{"compound": "the reaction CH2CH2OH* → CH2CHOH* + H* on W(110)", "method": "harmonic transition-state theory on rev-vdW-DF2", "remark": "this method missed its lab check on barriers", "log10 of the forward rate constant in s⁻¹ (200 °C)": 10.5, "log10 of the forward rate constant in s⁻¹ (300 °C)": 10.8, "log10 of the forward rate constant in s⁻¹ (400 °C)": 11.1, "log10 of the backward rate constant in s⁻¹ (300 °C, per site at unit coverages)": 4.6}
{"compound": "α-cristobalite SiO2(101) with 4.9 single silanols per nm²", "system": "reaction O-MoCl4* + MeOH → O-MoCl3(OMe)* + HCl (co-reactant's ligand exchange; following O-H* + MoCl5 → O-MoCl4* + HCl; the grafted Mo is bonded to one O of the surface), 1.63 nm² cell", "method": "HSE06-D3(BJ)//r2SCAN+rVV10 with a ωB97M-V cluster correction", "remark": "not checked against measurements", "adsorption energy before reaction (negative if bound) [eV]": -1.10, "reaction energy (from the separated reactants to the separated products) [eV]": 0.15, "reaction energy (from the separated reactants to the adsorbed products, before desorption) [eV]": -0.31, "desorption energy of the gaseous product [eV]": 0.47}
{"compound": "amorphous InGaZnO4 of low density (4.75 g/cm³)", "system": "O atom (bonded to 1 In and 2 Zn; 3.22 Å from the defect) at an O vacancy (charge 0; the missing O was bonded to 2 In and 1 Ga; nearest metals In at 1.7 Å, Ga at 1.7 Å, In at 1.8 Å, Zn at 3.4 Å and In at 3.8 Å)", "method": "HSE06 on r2SCAN geometries", "remark": "such values missed their lab check; a learned potential made the glass", "quadrupole coupling C_Q of ¹⁷O [MHz]": 4.31}
{"compound": "reaction MoCp2Cl2* → MoCpCl2* + (Cp)* on Mo(110)", "method": "harmonic transition-state theory on rev-vdW-DF2", "remark": "this method missed its lab check on barriers; the path may rise further; it probably has a faster way to split; only an estimate, as no saddle converged; further bonds break past the saddle", "log10 of the forward rate constant in s⁻¹ (200 °C)": 11.6, "log10 of the forward rate constant in s⁻¹ (300 °C)": 11.8, "log10 of the forward rate constant in s⁻¹ (400 °C)": 12.0, "log10 of the backward rate constant in s⁻¹ (300 °C, per site at unit coverages)": -13.7, "log10 of the reaction probability per collision from the gas (300 °C)": 0.0}
{"compound": "baddeleyite-type hafnium dioxide", "system": "oxygen vacancy next to carbon at the oxygen position (V_O–C_O), q = 0, 3-fold and 4-fold coordinated O sites, host O–Hf bond lengths 2.04–2.14 Å and 2.14–2.25 Å, respectively", "method": "DFT-r2SCAN", "remark": "such values missed their lab check, which had only other elements; the frozen core may make Hf's shifts 10 to 20% too large", "initial-state Hf 4f binding-energy shift from the perfect crystal (one atom 1.9 Å from the defect's centre, the lower in value of 2 sorts there) [eV]": -0.75, "initial-state Hf 4f binding-energy shift from the perfect crystal (one atom 1.9 Å from the defect's centre, the higher in value of 2 sorts there) [eV]": -0.62, "initial-state Hf 4f binding-energy shift from the perfect crystal (one atom 2.7 Å from the defect's centre) [eV]": -0.38, "initial-state Hf 4f binding-energy shift from the perfect crystal (one atom 3.1 Å from the defect's centre) [eV]": -0.23, "initial-state Hf 4f binding-energy shift from the perfect crystal (one atom 3.3 Å from the defect's centre) [eV]": 0.29, "initial-state Hf 4f binding-energy shift from the perfect crystal (one atom 5.0 Å from the defect's centre) [eV]": 0.26}
{"compound": "Cl-doped Ru(0001) (one substitutional Cl in the topmost layer)", "system": "Cl shifts off the site during geometry optimization", "method": "rev-vdW-DF2", "remark": "this method missed its lab check on pure metals", "substitution energy (Cl taken from gaseous HCl minus ½ H2, Ru returned to solid Ru) [eV]": -0.24, "segregation energy (from the like site 4.2 Å deep, negative if this site is favored) [eV]": -4.50}
{"compound": "an adlayer of CN on Si-terminated tetragonal WSi2(112)", "system": "1.24 nm² cell", "method": "rev-vdW-DF2", "remark": "not checked against measurements; the surface itself rearranges", "mean formation energy per adsorbate (4.8 per nm², against CH4(g), NH3(g) and H2(g)) [eV]": 2.45, "mean formation energy per adsorbate (9.6 per nm², against CH4(g), NH3(g) and H2(g)) [eV]": 2.69}
{"compound": "a single Ti adatom on hydroxylated α-Al2O3(0001), with 15.3 bridging OH per nm²", "system": "including any reaction with the surface", "method": "rev-vdW-DF2", "remark": "the same calculation in r2SCAN+rVV10 missed its lab check; it reacts with the surface, and a lower structure may well be missing", "binding energy against the free atom (positive if bound) [eV]": 1.46}
{"compound": "AlMe2Cl adsorbed on Si(111) with one H on each top Si atom", "system": "0.87 intact molecules per nm²", "method": "RPBE-D3//r2SCAN+rVV10", "remark": "not checked against measurements; counts from the monomer, though the vapour can be largely dimers", "adsorption energy (negative if bound) [eV]": -0.45}
{"compound": "amorphous Ga-Zn oxide (Ga:Zn = 1:5)", "system": "O atom (bonded to 1 Ga and 3 Zn; 3.54 Å from the defect) at an O vacancy holding one H (charge -1; as H on metal; the missing O was bonded to 1 Ga and 2 Zn; nearest metals Zn at 1.8 Å, Zn at 2.1 Å, Zn at 2.7 Å, Zn at 2.7 Å and Ga at 2.9 Å)", "method": "HSE06 on r2SCAN geometries", "remark": "such values missed their lab check; a learned potential made the glass; metals trap two of the electrons, and in HSE06 such forms are almost never as stable as charge +1", "quadrupole coupling C_Q of ¹⁷O [MHz]": -3.22}
{"compound": "surface reaction BH_ad → B_ad + H_ad on Rh(111) in the presence of 13.9 preadsorbed F per nm²", "system": "periodic surface cell of 1.01 square nanometres", "method": "optB88-vdW//rev-vdW-DF2", "remark": "the same calculation in rev-vdW-DF2 missed its lab check on clean surfaces' barriers; only an estimate, as no saddle converged", "energy of the transition state less that on the clean surface, both relative to the gas [eV]": 2.68}